We ran DFT (r2SCAN) on CaMg12 in I4/mmm, no. 139 and found that its states at the Fermi level is 0.33 per eV per atom.
We ran r2SCAN+U on NiAu2GaO6 in C2/c, no. 15 and found that its calculated least direct gap is 0.92 eV and its calculated band gap with spin-orbit coupling is 0.87 eV.
We ran DFT (r2SCAN) on V6Mo3Ru in P21/m and found that its volume is 13.9 Å³ per atom.
We ran DFT (r2SCAN) on BaAu2Ge2 in P4/nmm, no. 129 and found that its colour CIELAB (L*) is 76, its colour CIELAB (a*) is 1, its colour CIELAB (b*) is 4 and its colour CIELAB (C*) is 4.
We ran DFT (r2SCAN) on LaBiO3 in P21/c, no. 14 and found that its mean electron mass is 0.69 electron masses.
When NaCeCuTe3 in Cmcm is calculated with r2SCAN+rVV10, the mean Bader charge (Na) is 0.87 e, the mean Bader charge (Ce) is 1.66 e, the mean Bader charge (Cu) is 0.14 e and the mean Bader charge (Te) is -0.89 e.
When La2Ni7 in R-3m is calculated with DFT (r2SCAN), the resistivity times mean free path along worst axis is 36.3 ×10⁻¹⁶ Ω m² and the spin polarisation of current is -2 %.
We ran DFT (r2SCAN) on Pr3ReO8 in P21/c, no. 14 and found that its shear modulus is 57.4 GPa, its Young's modulus is 152 GPa, its Poisson ratio is 0.32, its density is 7.46 g/cm³, its hydrostatic bulk modulus is 137 GPa and its universal anisotropy index is 0.52.
We ran hybrid DFT (HSE06) on Sr2CaSe3 in P-3m1, no. 164 and found that its calculated band gap is 3.00 eV.
When Zr2Pt9Sb in P4/mmm, no. 123 is calculated with DFT (r2SCAN), the electrons per atom (filled shells, Zr 4d) is 2.9, the band centre from the Fermi level (filled shells, Zr 4d) is -4.26 eV, the electrons per atom (filled shells, Pt 5d) is 9.0, the band centre from the Fermi level (filled shells, Pt 5d) is -3.92 eV, the electrons per atom (filled shells, Sb 5s) is 1.7 and the band centre from the Fermi level (filled shells, Sb 5s) is -10.64 eV.
We ran DFT (r2SCAN) on Nb5Au2 in I4/mmm, no. 139 and found that its bulk modulus is 182 GPa.
When InIrCl6 in C2 is calculated with r2SCAN+rVV10, the mean Bader basin volume (In) is 13.9 Å³, the mean Bader basin volume (Ir) is 14.6 Å³ and the mean Bader basin volume (Cl) is 27.5 Å³.
We ran hybrid DFT (HSE06) on LaAg3Se3 in R-3 and found that its calculated least direct gap is 1.83 eV and its calculated band gap with spin-orbit coupling is 1.74 eV.
When Ta4AlC2P in P-6m2, no. 187 is calculated with DFT (r2SCAN), the permittivity at 633 nm (ε1) is 5.6 and the permittivity at 633 nm (ε2) is 18.
We ran r2SCAN+rVV10 on CaIn5Bi2 in Pbam and found that its mean Bader basin volume (Ca) is 15.5 Å³, its mean Bader basin volume (In) is 27.3 Å³ and its mean Bader basin volume (Bi) is 34.9 Å³.
We ran DFT (r2SCAN) on Ce2SiS5 in P21/c, no. 14 and found that its nearest neighbours (Si–S) is 2.11 Å and its nearest neighbours (Ce–S) is 2.82 Å.